Computed values

silicon, pair made of nitrogen on a lattice site and the fluorine interstitial (N$_{\mathrm{Si}}$–F$_{\mathrm{i}}$), defect charge of 0
functional: r2SCAN
remark: such values missed their lab check; one k-point can split like atoms by about 0.3 eV; the frozen core may make Si's shifts 10 to 20% too large
initial-state Si 2p binding-energy shift from the perfect crystal (one atom 2.0 Å from the defect's centre): 0.85 eV
initial-state Si 2p binding-energy shift from the perfect crystal (mean over 2 atoms 2.2 Å from the defect's centre): 0.78 eV
initial-state Si 2p binding-energy shift from the perfect crystal (one atom 2.8 Å from the defect's centre): 0.56 eV
initial-state Si 2p binding-energy shift from the perfect crystal (mean over 2 atoms 3.5 Å from the defect's centre): 0.15 eV
initial-state Si 2p binding-energy shift from the perfect crystal (one atom 3.6 Å from the defect's centre): 0.16 eV
initial-state Si 2p binding-energy shift from the perfect crystal (one atom 3.9 Å from the defect's centre, the lower in value of 2 sorts there): -0.19 eV

α-quartz silica, oxygen–silicon divacancy (V$_{\mathrm{O}}$–V$_{\mathrm{Si}}$), defect charge of -2
functional: r2SCAN
remark: such values missed their lab check; the frozen core may make Si's shifts 10 to 20% too large
initial-state Si 2p binding-energy shift from the perfect crystal (one atom 1.0 Å from the defect's centre): -1.17 eV
initial-state Si 2p binding-energy shift from the perfect crystal (one atom 2.3 Å from the defect's centre): -1.02 eV
initial-state Si 2p binding-energy shift from the perfect crystal (one atom 3.8 Å from the defect's centre): -3.04 eV
initial-state Si 2p binding-energy shift from the perfect crystal (one atom 4.0 Å from the defect's centre): -0.45 eV
initial-state Si 2p binding-energy shift from the perfect crystal (one atom 4.9 Å from the defect's centre): -0.74 eV
initial-state Si 2p binding-energy shift from the perfect crystal (one atom 6.2 Å from the defect's centre): -0.86 eV

β-Si3N4 (P63/m), Hf on Si's site, charge 0
functional: r2SCAN
remark: such values missed their lab check
initial-state Si 2p binding-energy shift from the perfect crystal (mean over 2 atoms 3.1 Å from the defect's centre): -0.08 eV
initial-state Si 2p binding-energy shift from the perfect crystal (one atom 3.2 Å from the defect's centre, the lower in value of 2 sorts there): -0.21 eV
initial-state Si 2p binding-energy shift from the perfect crystal (mean over 2 atoms 3.2 Å from the defect's centre, the higher in value of 2 sorts there): -0.08 eV
initial-state N 1s binding-energy shift from the perfect crystal (one atom 3.2 Å from the defect's centre): 0.27 eV
initial-state N 1s binding-energy shift from the perfect crystal (one atom 3.4 Å from the defect's centre): 0.16 eV
initial-state N 1s binding-energy shift from the perfect crystal (one atom 4.6 Å from the defect's centre): -0.19 eV

4H-silicon carbide (P6$_{3}$mc), pair made of a carbon antisite on the silicon site and the oxygen interstitial (C$_{\mathrm{Si}}$–O$_{\mathrm{i}}$), 4H phase, q = 0, Si and C lattice sites with 4 Si–C distances of 1.88–1.89 Å and 4 C–Si distances of 1.88–1.90 Å, respectively
functional: r2SCAN
remark: such values missed their lab check; the frozen core may make Si's shifts 10 to 20% too large
initial-state Si 2p binding-energy shift from the perfect crystal (one atom 2.3 Å from the defect's centre): 0.22 eV
initial-state Si 2p binding-energy shift from the perfect crystal (one atom 2.5 Å from the defect's centre): 0.09 eV
initial-state Si 2p binding-energy shift from the perfect crystal (one atom 2.6 Å from the defect's centre): -0.04 eV
initial-state Si 2p binding-energy shift from the perfect crystal (one atom 3.5 Å from the defect's centre): 0.04 eV
initial-state Si 2p binding-energy shift from the perfect crystal (one atom 4.1 Å from the defect's centre): -0.11 eV